Simulation summary

We ran PET-OMat-S (machine-learned potential) on a germanium substitutional on silicon (Ge_Si) (next to 3 Fe) in zirconium iron silicide (Zr₃FeSi₃) (C2/m) (1-in-18 replacement) and found that its substitution energy is 0.6 eV.